Simulation summary

Compound, Space group, System, Functional, Remark, Result
(102) twin interface in monoclinic ZrO₂, -, -, r²SCAN, -, radius of the largest sphere that contains no nucleus 2.12 angstrom
N on O's site in amorphous In-Ga-Zn oxide (In:Ga:Zn = 1:3:2), -, "at an O site originally bonded to Ga at 1.84 Å, Zn at 1.89 Å, In at 2.16 Å", HISS, "a learned potential made the glass; not checked against measurements, and a related check on crystals missed; one site in one model; may include the glass's own relaxation", charge-state transition level (+1/-1) under the CBM 1.55 eV; charge-state transition level (+1/-1) referenced to the VBM 2.15 eV
anatase TiO2, I41/amd, "vanadium (V, which isn't a vacancy) on Ti's site, in its lowest form at each charge", HSE06, not checked against measurements, "V_rel (q = +1, E_F = VBM) -1.6 Å^3; charge-state +1 relaxation volume, Fermi level pinned to the conduction band edge -1.8 Å^3; dE_f/dε_∥ ((001) biaxial strain, tension positive, charge state +1, E_F = E_VBM) 40 meV/%; slope of defect formation energy vs. tensile strain, uniaxial stress along [100], charge +1, Fermi level at the valence band edge 16 meV/%"
Si(100)-(2×1):H with one H on each dimer atom, -, "etch step (*Si)2(*SiH)SiH + CF2(g) → (*Si)(*SiH)SiH-CF2-*Si (CF2 inserting into the Si-Si back bond), A = 1.18 nm² per surface cell", HSE06-D3(BJ)//r2SCAN+rVV10, r2SCAN+rVV10 missed its lab check on barriers, "reaction barrier with respect to the adsorbed reactant 0.37 eV; energy of the transition state relative to the isolated reactants 0.19 eV; transition-state energy relative to the final state, E_TS − E_FS 1.87 eV; overall activation energy, taken as the largest climb from any state to a later one 0.37 eV"
"thermal ALD of Ni2Si on Ni-terminated δ-Ni2Si(100) (axes b < a < c) from Ni(CH2CHCH2)Cp, then SiHCl3, then H2", -, "doses: 10 Pa for 2 s then 100 Pa for 10 s then 100 Pa for 10 s, with 5 s purges", a mean-field microkinetic model on r2SCAN+rVV10//rev-vdW-DF2 (worse than guessing on published processes), "this model missed its lab check; growth from the precursor alone may be false; the precursor already loosens a ligand as it lands; the model has no sink for the precursor's carbon, so any that stays limits growth; some by-products' volatility is assumed; self-limited growth; the amount may depend on the film's assumed reach", net Ni atom uptake per ALD cycle at 300 °C 2.5 atoms/nm²; net Si atom uptake per ALD cycle at 300 °C 1.3 atoms/nm²; net Ni atom uptake per ALD cycle at 400 °C 3.4 atoms/nm²; net Si atom uptake per ALD cycle at 400 °C 1.7 atoms/nm²
Ca(OH)₂(g) dissociating to Ca(OH)(g) and OH(g), -, -, B2GP-PLYP-D3(BJ)//ωB97X-D3(BJ), not checked against measurements, bond dissociation energy at 0 K 4.58 eV
amorphous Ga2O3, -, "Ga atom (neighbours O at 1.84, 1.85, 1.86 and 1.95 Å; nearest metal Ga at 2.94 Å; 2.07 Å from the defect) at an O vacancy (charge +1; the missing O was bonded to 4 Ga; nearest metals Ga at 1.7 Å, Ga at 2.1 Å, Ga at 2.2 Å, Ga at 2.3 Å and Ga at 3.3 Å)", HSE06 on r2SCAN geometries, not checked against measurements; a learned potential made the glass; this method's Ga and In couplings were 30 to 70% too small in two measured radicals; the isotropic part lacks core polarization; this form is never the stable one in HSE06, ⁶⁹Ga isotropic hyperfine coupling constant 122 MHz; ⁶⁹Ga principal HFCC (smallest in magnitude) 109 MHz; ⁶⁹Ga hyperfine principal value (intermediate in magnitude) 111 MHz; ⁶⁹Ga hyperfine coupling A_zz (largest-magnitude principal value) 146 MHz
S substituting for one Nb atom at a depth of 0.7 Å in Si-terminated NbSi₂(101̄2), -, relaxed S position: off-site, rev-vdW-DF2, -, z(S) − z(top atoms of clean surface) 0.89 angstrom; off-centre displacement of the sulfur atom 2.34 angstrom; shortest S–Si distance 2.10 angstrom; shortest S–Nb distance 2.53 angstrom; q_Bader(S) -1.00 e; maximum relaxation distance of any host atom 0.82 angstrom